Simulation summary

| Crystal | Space group | System | Functional | Remark | Result |
|---|---|---|---|---|---|
| ZrFe4Co | F-43m | - | DFT (r2SCAN) | - | ΔH_f -0.04 eV per atom |
| NiMn2O5 | P-1 | - | DFT (PBE) | - | ΔH_f -1.45 eV per atom |
| B2SeS2 | R32 | - | r²SCAN+rVV10 | - | net magnetic moment μ 0.00 Bohr magnetons per atom |
| RbCuMnS2 | I-4m2 | - | DFT (r2SCAN) | - | average volume per atom 21.4 A^3/atom |
| Sc2Zr3Co13 | P3m1 | - | DFT (r2SCAN) | - | average volume per atom 13.4 A^3/atom |
| Ta3Ru5B2 | P4/mbm | - | DFT (r2SCAN) | - | ρ 13.45 g/cm³; decomposition energy (negative if stable) -57 meV atom⁻¹; E_coh per atom 7.36 eV per atom; N(E_F) 0.12 per eV per atom |
| Cs2ZnPdF6 | I4/mmm | - | r²SCAN+rVV10 | - | ρ 5.46 g/cm³; E_coh per atom 3.79 eV per atom |
| LiRuO2F2 | P-421m | - | DFT (r2SCAN) | - | average volume per atom 10.6 A^3/atom |
| KRu2Cl6 | P-31m | - | DFT (r2SCAN) | - | maximum magnetic moment on an individual atom 0.40 Bohr magnetons; saturation magnetization 0.05 T; energy advantage of parallel spin alignment over the best alternative arrangement 0.0 meV per magnetic atom |
| K2AgF6 | I4/mmm | - | r²SCANh | - | calculated E_g (direct) 1.55 eV; ρ 3.54 g/cm³ |
| CsTm(SO4)2 | P-3m1 | - | DFT (r2SCAN) | - | ΔH_f -2.28 eV per atom |
| NiCrF6 | R-3 | - | r²SCAN+U | - | ΔH_f -2.53 eV per atom |
| Co9Se8 | Fm-3m | - | PBEsol+DMFT at 600 K with a fixed double counting, paramagnetic | - | DMFT gap in the paramagnetic phase 0.0 eV; mass enhancement m*/m from DFT+DMFT 1.6; Sommerfeld constant per formula unit calculated within DMFT 34.6 mJ/(mol K²); largest instantaneous local magnetic moment along one axis from DMFT 1.51 Bohr magnetons; largest PM-state long-lived site magnetic moment along one axis calculated with DMFT 0.3 Bohr magnetons |
| LiLa2BiI6 | Cm | - | r²SCAN+D4 | - | average volume per atom 39.7 A^3/atom |
| TlBiSe2 | R-3m | gap: HSE06, wavelength: 589, thickness: 500 | r²SCAN+rVV10 with independent particles and HSE06's gap | - | independent-particle electronic dielectric constant 16.68 |
| V2Mn4AlSi | P4/mmm | double counting: fixed, kelvin: 600 | PBEsol+DMFT at 600 K with a fixed double counting | - | relative DMFT spectral weight of the magnetic ions at the poorer gap edge (taken as 0 for no gap or a gap set by a wide band) 0.0 % |
| LiInSi2N4 | Pc | - | DFT (r2SCAN) | - | net magnetic moment μ 0.00 Bohr magnetons per atom |
| SrHfCl6 | Fddd | - | DFT (PBE) | - | calculated E_g (direct) 3.99 eV |
| NiPd8Al | Cmmm | - | DFT (PBE) | - | average volume per atom 14.7 A^3/atom |
| CaRhF7 | Imma | - | DFT (r2SCAN) | the magnetic order is undecided | maximum magnetic moment on an individual atom 0.97 Bohr magnetons; saturation magnetization 0.15 T; energy advantage of parallel spin alignment over the best alternative arrangement 0.0 meV per magnetic atom |
| TlLaTe4 | P4/nbm | - | r²SCAN+rVV10 | - | net magnetic moment μ 0.00 Bohr magnetons per atom |
| Cs2KMoF6 | Fm-3m | gap: HSE06, wavelength: 589, thickness: 500 | r²SCAN with independent particles and HSE06's gap | - | independent-particle electronic dielectric constant 2.33 |
| Mg3Ti2O7 | P-1 | - | DFT (r2SCAN) | - | ΔH_f -3.13 eV per atom |
| CeNi5Si3 | Cmcm | - | DFT (r2SCAN) | the magnetic order is undecided | net magnetic moment μ 0.00 Bohr magnetons per atom |